Computed values

[r²SCAN] La3Cu3Al8 [Immm]: resistivity–mean free path product along the worst axis = 42.4 ×10⁻¹⁶ Ω m²
[r2SCAN+rVV10] orthorhombic Sr2YS3 [#70]: resistivity–mean free path product along the worst axis = 30.5 ×10⁻¹⁶ Ω m²
[r2SCAN+rVV10] monoclinic Ba5AuP [#11]: resistivity–mean free path product along the worst axis = 236 ×10⁻¹⁶ Ω m², transport spin polarization = 93 %
[r²SCAN] monoclinic CuAu8In2 [#12]: resistivity–mean free path product along the worst axis = 13.8 ×10⁻¹⁶ Ω m²
[r²SCAN] rhombohedral BaAu12Ga6 [#166]: resistivity–mean free path product along the worst axis = 18.0 ×10⁻¹⁶ Ω m²
[r²SCAN] orthorhombic Y2Fe3 [#64]: resistivity–mean free path product along the worst axis = 86.9 ×10⁻¹⁶ Ω m²
[r²SCAN] hexagonal Pd2Pt6Cu [#187]: resistivity–mean free path product along the worst axis = 19.2 ×10⁻¹⁶ Ω m²
[r²SCAN] Sr2Pd4AgGa3 [P-4m2]: resistivity–mean free path product along the worst axis = 23.3 ×10⁻¹⁶ Ω m²
[r²SCAN] Cu6AgSn [P-6m2]: resistivity–mean free path product along the worst axis = 14.8 ×10⁻¹⁶ Ω m²
[r²SCAN] orthorhombic Zr3Ir2CuGa2Al [#38]: resistivity–mean free path product along the worst axis = 157 ×10⁻¹⁶ Ω m²
[r²SCAN] monoclinic ZrPd8In2 [#12]: resistivity–mean free path product along the worst axis = 20.3 ×10⁻¹⁶ Ω m²
[r²SCAN] hexagonal Y3Mg3Rh2Al [#189]: resistivity–mean free path product along the worst axis = 28.4 ×10⁻¹⁶ Ω m²
[r²SCAN] orthorhombic NbW5 [#65]: resistivity–mean free path product along the worst axis = 11.1 ×10⁻¹⁶ Ω m²
[r²SCAN] orthorhombic TiRh6In5 [#65]: resistivity–mean free path product along the worst axis = 35.0 ×10⁻¹⁶ Ω m²
[r²SCAN] orthorhombic PdPt3In [#62]: resistivity–mean free path product along the worst axis = 20.3 ×10⁻¹⁶ Ω m²
[r²SCAN] CaY4Pd15 [P4/mmm]: resistivity–mean free path product along the worst axis = 20.4 ×10⁻¹⁶ Ω m²